Computed values

Calculations on AgPb (Pm-3m, #221) with vdW-DF-C09 yield a bulk modulus of 70 GPa.

With Stillinger-Weber (force field), we obtain for Cd<sub>2</sub>Hg<sub>3</sub>Se<sub>3</sub>Te<sub>2</sub> (R3m, #160) a bulk modulus of 47 GPa.

Calculations on MgCo<sub>2</sub>O<sub>3</sub> (P3m1, #156) with MACE-MPA-0 (machine-learned potential) yield a bulk modulus of 140 GPa.

Calculations on Mg<sub>2</sub>GeSiO<sub>6</sub> (R3, #146) with MACE-MPA-0 (machine-learned potential) yield a bulk modulus of 176 GPa.

Calculations on Mo<sub>4</sub>InS<sub>8</sub> (F-43m, #216) with MACE-MPA-0 (machine-learned potential) yield a bulk modulus of 95 GPa.

Calculations on Cd<sub>4</sub>S<sub>2</sub>SeTe (P3m1, #156) with Stillinger-Weber (force field) yield a bulk modulus of 53 GPa.

With MACE-MPA-0 (machine-learned potential), we obtain for Li<sub>6</sub>MgCl<sub>8</sub> Suzuki phase a bulk modulus of 32 GPa.

With PBEsol, we obtain for rock-salt yttrium monosulfide (Fm-3m, #225) a bulk modulus of 105 GPa. In experiments on YS (Fm-3m), the bulk modulus is 93 GPa.

With PET-OMat-S (machine-learned potential), we obtain for NaP<sub>2</sub>BiSe<sub>6</sub> (P2<sub>1</sub>, #4) a bulk modulus of 17 GPa.

With PBE, we obtain for Li<sub>2</sub>TaSbO<sub>6</sub> (R3, #146) a bulk modulus of 136 GPa.

Calculations on CsKCr<sub>4</sub>As<sub>4</sub> (C2/m, #12) with PET-OMat-S (machine-learned potential) yield a bulk modulus of 48 GPa.

Calculations on SnSi<sub>5</sub>C<sub>6</sub> (P3m1, #156) with MACE-MPA-0 (machine-learned potential) yield a bulk modulus of 196 GPa.

Calculations on WSSe (P-3m1) with GFN1-xTB (tight binding) yield a bulk modulus of 57 GPa.

With PET-OMat-S (machine-learned potential), we obtain for Al4PAs3 (P3m1) a bulk modulus of 69 GPa.

Calculations on Ga<sub>2</sub>NP (P-4m2, #115) with PET-MAD-S 1.6 (machine-learned potential) yield a bulk modulus of 123 GPa.

Calculations on Hf<sub>5</sub>Zr<sub>2</sub>C<sub>7</sub> (I4/mmm, #139) with PET-OMAD-S (machine-learned potential) yield a bulk modulus of 223 GPa.

With GFN1-xTB (tight binding), we obtain for Ga<sub>2</sub>Al<sub>3</sub>NAs<sub>4</sub> (I-4m2, #119) a bulk modulus of 63 GPa.

Calculations on face-centered cubic platinum with PBE yield a bulk modulus of 250 GPa. Experiment gives it a bulk modulus of 278 GPa (compressibility).

Calculations on B4P2AsSb (R3m) with PBE yield a bulk modulus of 133 GPa.

With MACE-MPA-0 (machine-learned potential), we obtain for IrNiSi4 (R-3m) a bulk modulus of 169 GPa.

Calculations on CaSrSn<sub>2</sub>O<sub>6</sub> (Fm-3m, #225) with PBE yield a bulk modulus of 148 GPa.

Calculations on TiMoN<sub>2</sub> (P4/mmm, #123) with LDA yield a bulk modulus of 351 GPa.

With PBE+D4, we obtain for sodium selenide (P6<sub>3</sub>/mmc, #194) a bulk modulus of 27 GPa.

With LDA, we obtain for germanium-I a bulk modulus of 73 GPa. Experiment gives it a bulk modulus of 77 GPa (diamond structure, single crystal).